Simulation summary

Crystal, Space group, Case, lab value, Theory, Result
Co1 Mg1 O2, "Fd-3m, No. 227", transition: Curie, -, r2SCAN+U fit to orders, Curie-Weiss temperature from energy mapping 16 K
Au1 K1 S2, "P4/mbm, No. 127", -, -, r2SCAN, shear modulus 14 GPa; modulus of elasticity 37 GPa
F7 Rh1 Zn1, "Imma, No. 74", -, -, r2SCAN, theoretical density 3.82 g/cc; energy above the convex hull of competing phases -6 meV atom⁻¹; cohesive energy of the solid 3.35 eV/atom
Mg1 Te1, "F-43m, No. 216", -, "Mg1 Te1 (phase not stated): cohesive energy 2.86 eV per atom (heats of formation); Mg1 Te1 (β, wurtzite, P63mc): density 3.81 g/cm³", r2SCAN, theoretical density 3.73 g/cc; energy above the convex hull of competing phases -525 meV atom⁻¹; cohesive energy of the solid 3.05 eV/atom
Ge1 O8 Th3, "I-42m, No. 121", -, -, r2SCAN, cell volume per atom 14.2 A^3/atom
B1 Hf3 N3 Zr1, "Pm-3m, No. 221", -, -, r2SCAN, theoretical density 11.53 g/cc; cohesive energy of the solid 7.35 eV/atom; DOS at EF 0.26 per eV per atom
CrMn3P4, Pm, -, -, r2SCAN, maximum local magnetic moment 3.07 μ_B; μ_0M_s 0.02 T; magnitude of the spin polarization at the Fermi level 13 %; energetic preference for ferromagnetism over the lowest-lying alternative ordering -8 meV per magnetic atom
EuCo2Ge2, I4/mmm, -, -, r2SCAN, E_form -0.43 eV/atom
RbHgInF6, Pmmm, -, -, HSE06, calculated direct band gap 4.94 eV
Co3 Nb1 O6, "R3, No. 146", -, -, r2SCAN+U, theoretical density 5.89 g/cc; energy above the convex hull of competing phases 67 meV atom⁻¹
Cs2MnBr2Cl4, I4/mmm, -, -, a test of r2SCAN+U+rVV10's magnetic order (no splitting calculated), average altermagnetic spin splitting (HSE06) 0.000 eV
Hg1 Pd2 Sb2, "P3m1, No. 156", non-spin-polarized, -, r2SCAN+rVV10, theoretical density 10.05 g/cc; cohesive energy of the solid 3.35 eV/atom; DOS at EF 0.448 per eV per atom
B2 C1 Ti2, "R-3m, No. 166", -, -, PBE, theoretical density 4.66 g/cc; energy above the convex hull of competing phases 3 meV atom⁻¹; cohesive energy of the solid 7.15 eV/atom; DOS at EF 0.11 per eV per atom
Al2 Ca1 Mg2 N4, "P4/m, No. 83", -, -, PBE, E_form -1.05 eV/atom
BaRu2Si2, P6222, -, -, r2SCAN, calculated energy gap 0.00 eV
P1 Re4, "P6_3/mmc, No. 194", -, -, PBE, magnetization M 0.00 Bohr magnetons per atom